| formula | space group | system | theory | remark | result |
|---|---|---|---|---|---|
| 4-cation-layer rutile (P42/mnm) TiO₂(110) slab in vacuum | - | clean film held at -2% biaxial lattice strain | HSE06 on r²SCAN+rVV10 geometries | not checked against measurements | surface energy (mean of both faces, relative to the equally strained crystal) 0.39 J m⁻²; abs(E_vac(top face) − E_vac(bottom face)) 0.00 eV |
| a free-standing (101) film of 6 cation layers cut from tetragonal (P42/nmc) HfO2 | - | indexed on a 3.6 × 3.6 × 5.2 Å cell, bare | r²SCAN on r²SCAN+rVV10 geometries | not checked against measurements | surface energy (mean of both faces) 1.32 J m⁻²; relative energy ΔE referenced to monoclinic P21/c bulk 453.9 meV per cation; ΔE_bulk of the parent phase relative to the m-phase (P21/c) 147.5 meV per cation; abs(E_vac(top face) − E_vac(bottom face)) 0.00 eV |
| a free-standing (101) film of 5 cation layers cut from tetragonal (P42/nmc) Hf0.5Zr0.5O2 | - | indexed on a 3.6 × 3.6 × 5.2 Å cell, Hf and Zr in alternate planes, with 1 × (O replaced by 2 Cl) on each face per 45 Å² cell | PBEsol on r²SCAN+rVV10 geometries | not checked against measurements | surface energy (mean of both faces, relative to the crystal and free HCl and H2O at 0 K) 0.50 J m⁻²; E_rel w.r.t. bulk monoclinic P21/c, HCl(g) and H₂O(g) at 0 K 248.3 meV per cation; ΔE_bulk of the parent phase relative to the m-phase (P21/c) 106.6 meV per cation; reaction energy relative to the bare film per O replaced by 2 Cl, consuming HCl and releasing H₂O (negative if favorable) -2.008 eV; abs(E_vac(top face) − E_vac(bottom face)) 0.01 eV |
| unsupported 5-cation-layer ZrO₂ (101) slab cleaved from the tetragonal P42/nmc phase | - | indexed with a = 3.6 Å, b = 3.6 Å, c = 5.2 Å, 2 × (O → 2 F) per 45 Å² surface cell on each side | r²SCAN on r²SCAN+rVV10 geometries | not checked against measurements | surface energy (mean of both faces, relative to the crystal and free HF and H2O at 0 K) -0.34 J m⁻²; E_rel w.r.t. bulk monoclinic P21/c, HF(g) and H₂O(g) at 0 K -17.1 meV per cation; ΔE_bulk of the parent phase relative to the m-phase (P21/c) 79.8 meV per cation; reaction energy relative to the bare film per O replaced by 2 F, consuming HF and releasing H₂O (negative if favorable) -2.242 eV; abs(E_vac(top face) − E_vac(bottom face)) 0.00 eV |
| unsupported monoclinic θ-Al₂O₃(2̄01) film (C2/m, 8 cation layers) | - | Miller indices referred to a 11.8 × 2.9 × 5.6 Å cell, clean surface | one-shot HSE06 on r²SCAN+rVV10 orbitals and geometries | not checked against measurements | surface energy (mean of both faces) 1.26 J m⁻²; energy relative to the bulk α (corundum, R-3c) phase 247.6 meV per cation; energy of the crystal that it was cut from relative to the bulk α (corundum, R-3c) phase 45.1 meV per cation |
| 11-cation-layer rutile (P42/mnm) SnO₂(001) slab in vacuum | - | uncovered surfaces | one-shot HSE06 on r²SCAN+rVV10 orbitals and geometries | not checked against measurements | surface energy (mean of both faces) 2.06 J m⁻²; relative energy E_rel (bulk P42/mnm rutile = 0) 526.6 meV per cation |
| freestanding 6-cation-layer (2̄01) slab cleaved from bulk C2/m β-Ga₂O₃ | - | orientation referred to a 12.2 Å × 3.0 Å × 5.8 Å cell, in-plane strain ε_xx = ε_yy = -2%, uncovered faces | PBEsol on r²SCAN+rVV10 geometries | not checked against measurements | surface energy (mean of both faces, relative to the equally strained crystal) 1.05 J m⁻²; energy relative to the bulk β (C2/m) phase without strain 261.1 meV per cation; energy of the equally strained crystal that it was cut from relative to the bulk β (C2/m) phase without strain 26.2 meV per cation; abs(E_vac(top face) − E_vac(bottom face)) 0.00 eV |
| orthorhombic RhSi | Pnma | (101) slab, outer planes as cut: Rh2/Rh2/Si/Si at depths of 0.0/1.7/1.9/2.4 Å, axes: 5.6 × 3.1 × 6.4 Å | r²SCAN+rVV10//rev-vdW-DF2 | not checked against measurements | surface energy (at mid-range chemical potentials) 4.42 J m⁻² |